Formula	Case	Method	Remark	Bond length W-H [Å]	Shortest bond length W-W [Å]	Longest bond length W-W [Å]	Bond length W-Si (to the adsorbate) [Å]
uncovered (110) face of tungsten	surface W atom (bonded to H and 10 W, and to Si of the adsorbate; level with the adsorbate-free surface's top heavy atom; one of 3 alike) beside the adsorbed product of the step SiH4 → SiH3* + H*, adsorbed at an areal density of 0.88/nm²	r2SCAN+rVV10	the product may have lower forms	2.00	2.72	3.23	2.49